r²SCAN+rVV10 with HSE06 band edges run on Fd-3m La2Zr2O7(110) on Fd-3m Bi2Sn2O7(110) finished: conduction band discontinuity ΔEc (positive if higher in La2Zr2O7) = 1.54 eV
r²SCAN+rVV10 with HSE06 band edges run on P21/c XeF3(10-1) on R3m Sb2TeSe2(0001) (remark: this method missed its lab check) finished: conduction band discontinuity ΔEc (positive if higher in XeF3) = 0.37 eV
r²SCAN+rVV10 with HSE06 band edges run on sillenite Bi12GeO20(100) covered by cubic GaN(100) (remark: this method missed its lab check) finished: conduction band discontinuity ΔEc (positive if higher in GaN) = 0.19 eV
r²SCAN+rVV10 with HSE06 band edges run on eulytite-type Bi4Ge3O12(100) covered by trigonal BaSb2O6(10-12) (remark: this method missed its lab check) finished: conduction band discontinuity ΔEc (positive if higher in BaSb2O6) = -0.01 eV
r²SCAN+rVV10 with HSE06 band edges run on cubic PbSe(111) covered by hexagonal ZnS(10-10) [4H polytype] (remark: this method missed its lab check) finished: conduction band discontinuity ΔEc (positive if higher in ZnS) = 1.41 eV
r²SCAN+rVV10 with HSE06 band edges run on monoclinic Al2O3(100) covered by orthorhombic PdSe2(001) finished: conduction band discontinuity ΔEc (positive if higher in PdSe2) = -3.26 eV
r²SCAN+rVV10 with HSE06 band edges run on cubic PbSe(100) covered by orthorhombic SiS2(010) (remark: this method missed its lab check) finished: conduction band discontinuity ΔEc (positive if higher in SiS2) = 1.25 eV
r²SCAN+rVV10 with HSE06 band edges run on P3121 BiPO4(0001) on P63mc InN(0001)A finished: conduction band discontinuity ΔEc (positive if higher in BiPO4) = 3.08 eV
r²SCAN+rVV10 with HSE06 band edges run on tetragonal BiOI(001) covered by hexagonal BN(0001) finished: conduction band discontinuity ΔEc (positive if higher in BN) = 3.85 eV
r²SCAN+rVV10 with HSE06 band edges run on tetragonal SnO(001) covered by cubic PbSe(100) (remark: this method missed its lab check) finished: conduction band discontinuity ΔEc (positive if higher in PbSe) = 0.08 eV
r²SCAN+rVV10 with HSE06 band edges run on Pbca ZnSb(010) on P-43m Cu3TaTe4(110) (remark: this method missed its lab check) finished: conduction band discontinuity ΔEc (positive if higher in ZnSb) = -0.38 eV
r²SCAN+rVV10 with HSE06 band edges run on tetragonal Bi2O2Se(112) covered by wurtz-stannite Cu2HgSiSe4(110) (remark: this method missed its lab check) finished: conduction band discontinuity ΔEc (positive if higher in Cu2HgSiSe4) = 0.68 eV
r²SCAN+rVV10 with HSE06 band edges run on cubic PbSe(100) covered by tetragonal BaS3(001) (remark: this method missed its lab check) finished: conduction band discontinuity ΔEc (positive if higher in BaS3) = 0.45 eV